Simulation summary

SbB₅N₆ (space group R32, rhombohedral) by PBE+D3(BJ) -> E_form -0.44 eV/atom
BaSr2O3 (space group P-3m1), -3% uniaxial strain along [0001], other dimensions held by AM05 -> calculated E_gap 2.67 eV
AlInGa₂O₆ (space group P3̄m1, trigonal) by SCAN -> CBM effective mass 0.27 mₑ
Fe₂PtNi₉ (space group P4/mmm, tetragonal), -1% uniaxial strain along [100] by LDA -> density of states within about 0.4 eV of the Fermi energy 1.136 states/eV per atom, spin polarisation near the Fermi level -50.55 %, highest spin magnetic moment among all atomic sites 2.771 μB
WMoO₆ (space group P4mm, tetragonal) by PBE (remark: doubtful: the gap is so narrow that the bands may be inverted) -> CBM effective mass 0.23 mₑ
IrCo₃ (space group P6̄m2, hexagonal) by SevenNet-0 (machine-learned potential) -> atomic volume 12.2 Å³/atom
HfSSe, sheet by HSE06 -> E_vac − E_CBM 4.93 eV
CdZnTe₂ (space group R3m, rhombohedral), -1.2% biaxial strain in the (0001) plane by PBE -> lattice constant a 4.465 angstrom, c lattice constant 22.45 angstrom, mass density 5.565 g/cm3, avg. NN distance r_NN 2.716 angstrom, shortest center-to-vertex distance in the Cd coordination polyhedron 2.811 angstrom, first-shell Cd bond distance (max.) 2.849 angstrom
In₂GaPAs₂ (space group Cm, monoclinic) by SCAN (remark: doubtful: it includes the strain energy of another functional's geometry) -> E_form -0.35 eV/atom
TlTe (thallium monotelluride) (space group I4/mcm, tetragonal) by LDA (VWN) (remark: doubtful) -> density of states within about 0.4 eV of the Fermi energy 0.257 states/eV per atom
AuInTe2 (space group P-6m2), at 2 GPa by MACE-MPA-0 (machine-learned potential) -> atomic volume 34.1 Å³/atom
Pb₃Si₄C₅Ge₂ (space group Cm, monoclinic), on the lattice of Sn3Si4C5Ge2 by PBE -> density of states within about 0.4 eV of the Fermi energy 0.259 states/eV per atom
Bi₂Sr₂MgCu₂O₈ (space group I4/mmm, tetragonal), at 1.5 GPa by PBE+D3 -> atomic volume 14.0 Å³/atom
Ga₂O₃ (gallium oxide) (space group R3̄, rhombohedral) by MS2 (remark: doubtful: it includes the strain energy of another functional's geometry) -> ΔE relative to C2/m 18.84 meV/atom
CoNiC₂O₆ (space group R3̄, rhombohedral) by vdW-DF-cx -> net magnetic moment μ 0.10 μB per atom
Ba₂TiSnO₆ (space group P4/mmm, tetragonal), +2% biaxial strain in the (001) plane by PBEsol0 -> calculated lowest direct bandgap 4.106 eV